{"formula": "W5Si3(110)/BaF2(110)", "xc": "r²SCAN+rVV10 with HSE06 band edges", "remark": "this method failed a lab check: a barrier's change between two metals on one substrate", "Schottky barrier height for electrons [eV]": 2.87, "Schottky barrier height for holes [eV]": 5.96}
{"formula": "CdO(100)/SnO2(100) stack, fit 2", "xc": "r²SCAN+rVV10", "W_sep [J/m²]": 0.705, "shortest film–substrate distance [Å]": 2.05, "interface dipole Δ [eV]": -2.21}
{"formula": "Tl(10-10)/WSe2(0001)", "xc": "r²SCAN+rVV10 with HSE06 band edges", "remark": "this method failed a lab check: a barrier's change between two metals on one substrate", "Schottky barrier height for electrons [eV]": 0.329, "Schottky barrier height for holes [eV]": 1.09}
{"formula": "Er(10-10)/SrCuAs(11-20) stack, fit 3", "xc": "r²SCAN+rVV10", "shortest film–substrate distance [Å]": 2.63, "interface dipole Δ [eV]": 0.364}
{"formula": "SnSe(010) [Cmcm]/Bi2Te2S(0001) stack", "xc": "r²SCAN+rVV10", "W_sep [J/m²]": 0.317, "shortest film–substrate distance [Å]": 3.48, "interface dipole Δ [eV]": 0.0165}
{"formula": "HfN(100)/IrO2(110) stack", "xc": "r²SCAN+rVV10", "W_sep [J/m²]": 4.68, "shortest film–substrate distance [Å]": 2.09, "Φ(film) − Φ(substrate) [eV]": -3.88}
{"formula": "HfSiO4(110)/MgO(100) stack", "xc": "r²SCAN+rVV10", "W_sep [J/m²]": 0.877, "shortest film–substrate distance [Å]": 2.08, "interface dipole Δ [eV]": 1.27}
{"formula": "Fe5SiB2", "sg": "I4/mcm", "case": "(102)-oriented surface", "xc": "DFT (r2SCAN)", "workfunction [eV]": 4.67}
{"formula": "TiSi2(010) [Cmcm]/rhombohedral Ga2O3(0001) stack", "xc": "r²SCAN+rVV10", "remark": "this method failed a lab check: work of separation", "W_sep [J/m²]": 1.82}
{"formula": "Si(111)/BaAl2O4(0001)", "xc": "r²SCAN+rVV10 with HSE06 band edges", "valence band discontinuity ΔEv (positive if higher in the film) [eV]": 3.06, "conduction band discontinuity ΔEc (positive if higher in the film) [eV]": -1.46}
{"formula": "RhTe(10-10)/rhombohedral BaTiO3(11-20) stack", "xc": "r²SCAN+rVV10", "shortest film–substrate distance [Å]": 3.08, "interface dipole Δ [eV]": -0.340}
{"formula": "WSi2(001)/SrSi6N8(100) stack", "xc": "r²SCAN+rVV10", "shortest film–substrate distance [Å]": 1.74, "interface dipole Δ [eV]": 0.121}